First-principles data

- SiTiV (Pnma): r²SCAN ρλ along the worst axis 24.5 ×10⁻¹⁶ Ω m²
- RuRhIn2 (P4/mmm): r²SCAN ρλ along the worst axis 14.2 ×10⁻¹⁶ Ω m²
- Y4N3S (P63/mmc): r²SCAN ρλ along the worst axis 219 ×10⁻¹⁶ Ω m²
- AlMo4W (C2/m): r²SCAN ρλ along the worst axis 17.2 ×10⁻¹⁶ Ω m²
- Ir2Zr3 (P-3m1): r²SCAN ρλ along the worst axis 15.9 ×10⁻¹⁶ Ω m²
- PdPt4V3 (Pmmm): r²SCAN ρλ along the worst axis 21.4 ×10⁻¹⁶ Ω m²
- Ca2Si3 (Cmcm): r²SCAN ρλ along the worst axis 65.7 ×10⁻¹⁶ Ω m²
- As4Ni3PtY2 (P-4m2): r²SCAN ρλ along the worst axis 27.6 ×10⁻¹⁶ Ω m²
- Mn2Nb3Ru (P4/mmm): r²SCAN ρλ along the worst axis 19.0 ×10⁻¹⁶ Ω m²
- HfTiNi2Cu2Ga2 (P-4m2): r²SCAN ρλ along the worst axis 19.7 ×10⁻¹⁶ Ω m²
- Au7Ca3Ge4 (C2/m): r²SCAN ρλ along the worst axis 39.4 ×10⁻¹⁶ Ω m²
- Au2GaSr2 (C2/c): r²SCAN ρλ along the worst axis 24.6 ×10⁻¹⁶ Ω m²
- InIrSr (Pnma): r²SCAN ρλ along the worst axis 26.4 ×10⁻¹⁶ Ω m²
- Ga2Mg5Sn (I4/mcm): r²SCAN ρλ along the worst axis 16.7 ×10⁻¹⁶ Ω m²
- B4Mo3Sc (Amm2): r²SCAN ρλ along the worst axis 15.8 ×10⁻¹⁶ Ω m²
- Al2Ti5W (I4/mmm): r²SCAN ρλ along the worst axis 30.0 ×10⁻¹⁶ Ω m²